Simulation summary

* Lu-doped wurtzite GaN with Lu on 16.7% of cation sites, (0001) film at 0% biaxial strain, one quasi-random Ga40Lu8N48 cell, single domain: r2SCAN+rVV10 (remark: this method missed its lab check) piezoelectric charge constant d33,f of a clamped film, perpendicular to the film plane 4.25 pm/V
* Ba-doped polar orthorhombic Hf0.5Zr0.5O2 (Pca2₁) with Ba on 6.25% of cation sites and charge-compensating vacancies on 3.12% of O sites, (111) film at -2% biaxial strain, one quasi-random Hf15Zr15Ba2O62 cell, single domain, axis 1 the long one and 3 along the polarization as counted from fluorite: r2SCAN (remark: not checked against measurements) piezoelectric charge constant d33,f of a clamped film, perpendicular to the film plane -11.79 pm/V
* o-HfO2 (Pca2₁, polar) with 3.12% of O sites vacant and uncompensated, (001) film at +2% biaxial strain, Hf32O62 cell, single domain, axis 1 the long one and 3 along the polarization as counted from fluorite: r2SCAN (remark: not checked against measurements) piezoelectric charge constant d33,f of a clamped film, perpendicular to the film plane -6.29 pm/V
* Gd-doped polar orthorhombic HfO2 (Pca2₁) with Gd on 6.25% of cation sites and charge-compensating vacancies on 1.56% of O sites, (111) film at -3% biaxial strain, one quasi-random Hf30Gd2O63 cell, single domain, axis 1 the long one and 3 along the polarization as counted from fluorite: PBEsol (remark: not checked against measurements) piezoelectric charge constant d33,f of a clamped film, perpendicular to the film plane -4.37 pm/V
* wurtzite-structure Al0.67Sc0.33N containing 8.33 at.% zinc and 8.33 at.% hafnium relative to total cations, stress-free, one quasi-random Al24Sc16Hf4Zn4N48 cell, single domain: LDA (remark: the same calculation in r2SCAN+rVV10 missed its lab check; functionals disagree widely) substrate-clamped piezoelectric response d33,f along c 36.42 pm/V
* wurtzite GaN with In on 16.7% of the cation sites, (0001) film at +2% biaxial strain, one quasi-random Ga40In8N48 cell, single domain: PBEsol (remark: the same calculation in r2SCAN+rVV10 missed its lab check) piezoelectric charge constant d33,f of a clamped film, perpendicular to the film plane 3.56 pm/V
* Al,Ta-codoped polar orthorhombic HfO2 (Pca2₁) with 6.25% Al and 6.25% Ta on the cation sites, (001) film at -2% biaxial strain, one quasi-random Hf28Al2Ta2O64 cell, single domain, axis 1 the long one and 3 along the polarization as counted from fluorite: PBEsol (remark: not checked against measurements) piezoelectric charge constant d33,f of a clamped film, perpendicular to the film plane -2.00 pm/V
* La-doped polar orthorhombic Hf0.5Zr0.5O2 (Pca2₁) with La on 12.5% of cation sites and charge-compensating vacancies on 3.12% of O sites, (001) film at 0% biaxial strain, one quasi-random Hf14Zr14La4O62 cell, single domain, axis 1 the long one and 3 along the polarization as counted from fluorite: PBEsol (remark: not checked against measurements) piezoelectric charge constant d33,f of a clamped film, perpendicular to the film plane -1.73 pm/V
* wurtzite GaN with Lu on 33.3% of the cation sites, (0001) film at +3% biaxial strain, one quasi-random Ga32Lu16N48 cell, single domain: LDA (remark: the same calculation in r2SCAN+rVV10 missed its lab check) piezoelectric charge constant d33,f of a clamped film, perpendicular to the film plane 14.15 pm/V
* Ca-doped polar orthorhombic HfO2 (Pca2₁) with Ca on 3.12% of cation sites and charge-compensating vacancies on 1.56% of O sites, (111) film at -3% biaxial strain, one quasi-random Hf31CaO63 cell, single domain, axis 1 the long one and 3 along the polarization as counted from fluorite: r2SCAN (remark: not checked against measurements) piezoelectric charge constant d33,f of a clamped film, perpendicular to the film plane -4.46 pm/V
* polar orthorhombic (Pca21) Hf0.5Zr0.5O2 with Er on 6.25% of the cation sites and compensating vacancies on 1.56% of the O sites, (001) film at 0% biaxial strain, one quasi-random Hf15Zr15Er2O63 cell, single domain, axis 1 the long one and 3 along the polarization as counted from fluorite: LDA (remark: not checked against measurements) piezoelectric charge constant d33,f of a clamped film, perpendicular to the film plane -3.95 pm/V
* Ca-doped polar orthorhombic ZrO2 (Pca2₁) with Ca on 3.12% of cation sites and charge-compensating vacancies on 1.56% of O sites, (001) film at -3% biaxial strain, one quasi-random Zr31CaO63 cell, single domain, axis 1 the long one and 3 along the polarization as counted from fluorite: PBEsol (remark: not checked against measurements; functionals disagree widely) piezoelectric charge constant d33,f of a clamped film, perpendicular to the film plane -1.06 pm/V
* wurtzite-structure GaN containing 8.33 at.% calcium and 8.33 at.% titanium relative to total cations, (0001) film at +2% biaxial strain, one quasi-random Ga40Ca4Ti4N48 cell, single domain: r2SCAN+rVV10 (remark: this method missed its lab check) piezoelectric charge constant d33,f of a clamped film, perpendicular to the film plane 5.32 pm/V
* Ga,Ta-codoped polar orthorhombic HfO2 (Pca2₁) with 12.5% Ga and 12.5% Ta on the cation sites, stress-free, one quasi-random Hf24Ga4Ta4O64 cell, single domain, axis 1 the long one and 3 along the polarization as counted from fluorite: r2SCAN+rVV10 (remark: not checked against measurements; functionals disagree widely) substrate-clamped piezoelectric response d33,f along c -4.73 pm/V
* B-doped wurtzite GaN with B on 4.17% of cation sites, (0001) film at 0% biaxial strain, one quasi-random Ga46B2N48 cell, single domain: LDA (remark: the same calculation in r2SCAN+rVV10 missed its lab check) piezoelectric charge constant d33,f of a clamped film, perpendicular to the film plane 1.85 pm/V
* wurtzite AlN with Mg on 16.7% of the cation sites and Ta on 8.33% of the cation sites, (0001) film at -3% biaxial strain, one quasi-random Al36Mg8Ta4N48 cell, single domain: r2SCAN+rVV10 (remark: this method missed its lab check) piezoelectric charge constant d33,f of a clamped film, perpendicular to the film plane 3.10 pm/V